DFT results

ordered Ta0.5Nb0.5Co2Al3 in I4/mmm
functional: HISS
electronic density of states near the Fermi level (within about 0.4 eV): 0.269 states/eV per atom

Heusler ScCu2In in Fm-3m
functional: hybrid DFT (HSE06)
lowest Γ-point phonon frequency excluding acoustic modes (imaginary reported as negative): 119.1 cm⁻¹

In2AlN3 in I-4m2, +0.75% biaxial strain in the (001) plane
functional: DFT (PBEsol)
E(ε) − E(0): 0.697 meV/atom
average in-plane stress (σ_xx + σ_yy)/2 (tensile > 0): 1.231 GPa

Li2SiSe3 in Cc
functional: HSE06+BSE
RI at 589 nm (incl. excitons): 2.567

In4Al2AsSb5 in P3m1
functional: TASK
theoretical band gap: 0.29 eV

W3Rh2Pt in P4/mmm
functional: DFT (PBEsol)
bulk modulus: 325 GPa

VNb2 in I4/mmm
functional: DFT (LDA)
cell volume per atom: 15.6 Å³/atom

TiAs2O6F2 in P-3m1, using the HfAs2O6F2 cell parameters
functional: SevenNet-0+D3(BJ) (machine-learned potential)
lowest Γ-point phonon frequency excluding acoustic modes (imaginary reported as negative): -53.98 cm⁻¹

Mn2CoSn in F-43m, +1% equibiaxial strain in (111)
functional: DFT (r2SCAN)
electronic density of states near the Fermi level (within about 0.2 eV): 0.198 states/eV per atom
avg. Fermi velocity v_F: 8.564 10⁵ m/s
E(ε) − E(0): 2.305 meV/atom
average in-plane stress (σ_xx + σ_yy)/2 (tensile > 0): 2.580 GPa

Cd3Zr in P4/mmm
functional: SCAN+rVV10
electronic density of states near the Fermi level (within about 0.2 eV): 0.415 states/eV per atom
avg. Fermi velocity v_F: 7.215 10⁵ m/s

Nb2TaMo2 in I4/mmm
functional: DFT (r2SCAN)
ab-plane electron-phonon resistivity at 300 K: 7.681 uOhm cm
e-ph resistivity at 300 K (I ∥ c): 10.22 uOhm cm
λ_ep: 0.455
electronic mean free path at T = 300 K: 8.568 nm

ordered Rb0.5K0.5S0.5Se0.5 in P3m1
functional: DFT (PBEsol)
maximum zone-centre vibrational frequency of the computational cell: 358.6 cm⁻¹